ωB97M-V//PBE0-D3(BJ) gives the gas-phase reaction Ti(C5Me5)Cl3 → Ti(C5Me5)Cl2 + Cl a bond dissociation energy at 298 K (as an enthalpy) of 352.8 kJ mol⁻¹, a reaction Gibbs free energy at 298 K and 1 bar of 308 kJ mol⁻¹, a reaction Gibbs free energy at 500 K and 1 bar of 279 kJ mol⁻¹ and a reaction Gibbs free energy at 700 K and 1 bar of 250 kJ mol⁻¹.
ωB97M-V//PBE0-D3(BJ) gives the gas-phase reaction TeClBr → TeCl + Br (remark: spin-orbit coupling is treated only roughly) a bond dissociation energy at 298 K (as an enthalpy) of 190.7 kJ mol⁻¹, a reaction Gibbs free energy at 298 K and 1 bar of 159 kJ mol⁻¹, a reaction Gibbs free energy at 500 K and 1 bar of 136 kJ mol⁻¹ and a reaction Gibbs free energy at 700 K and 1 bar of 114 kJ mol⁻¹.
CCSD(T)//PBE0-D3(BJ) predicts that the gas-phase reaction CrI → Cr + I has a bond dissociation energy at 298 K (as an enthalpy) of 259.0 kJ mol⁻¹.
CCSD(T)//PBE0-D3(BJ) gives the gas-phase reaction AsMe2(NH2) → AsMe2 + NH2 (remark: not checked against measurements) a bond dissociation energy at 298 K (as an enthalpy) of 286.4 kJ mol⁻¹.
CCSD(T)//PBE0-D3(BJ) predicts that the gas-phase reaction MnCp(CO)3 → MnCp(CO)2 + CO (remark: a ground state's spin is unsure) has a bond dissociation energy at 298 K (as an enthalpy) of 227.0 kJ mol⁻¹.
ωB97M(2)//PBE0-D3(BJ) gives the gas-phase reaction AlMeCl2 → AlMeCl + Cl (remark: not checked against measurements) a bond dissociation energy at 298 K (as an enthalpy) of 496.5 kJ mol⁻¹.
ωB97M(2)//PBE0-D3(BJ) predicts that the gas-phase reaction HfCl3(NEt2) → HfCl3 + NEt2 (remark: not checked against measurements) has a bond dissociation energy at 298 K (as an enthalpy) of 410.4 kJ mol⁻¹.
PBE0-D3(BJ) gives the gas-phase reaction YCl → Y + Cl (remark: not checked against measurements) a bond dissociation energy at 298 K (as an enthalpy) of 503.0 kJ mol⁻¹ and an entropy change of the reaction at 298 K and 1 bar of 100 J/(mol K).
ωB97M(2)//PBE0-D3(BJ) predicts that the gas-phase reaction Cu(hfac)(NCMe) → Cu(hfac) + MeCN (NCMe: acetonitrile, hfac: hexafluoroacetylacetonato) (remark: this method missed its lab check) has a bond dissociation energy at 298 K (as an enthalpy) of 146.7 kJ mol⁻¹.
PBE0-D3(BJ) gives the gas-phase reaction GeMe3Br → GeMe2Br + Me a bond dissociation energy at 298 K (as an enthalpy) of 323.3 kJ mol⁻¹ and an entropy change of the reaction at 298 K and 1 bar of 171 J/(mol K).
ωB97M-V//PBE0-D3(BJ) gives the gas-phase reaction La(iPrCp)3 → La(iPrCp)2 + iPrCp (remark: not checked against measurements) a bond dissociation energy at 298 K (as an enthalpy) of 439.9 kJ mol⁻¹, a reaction Gibbs free energy at 298 K and 1 bar of 374 kJ mol⁻¹, a reaction Gibbs free energy at 500 K and 1 bar of 327 kJ mol⁻¹ and a reaction Gibbs free energy at 700 K and 1 bar of 280 kJ mol⁻¹.
ωB97M-V//PBE0-D3(BJ) gives the gas-phase reaction SBr → S + Br (remark: not checked against measurements) a bond dissociation energy at 298 K (as an enthalpy) of 241.3 kJ mol⁻¹, a reaction Gibbs free energy at 298 K and 1 bar of 212 kJ mol⁻¹, a reaction Gibbs free energy at 500 K and 1 bar of 192 kJ mol⁻¹ and a reaction Gibbs free energy at 700 K and 1 bar of 172 kJ mol⁻¹.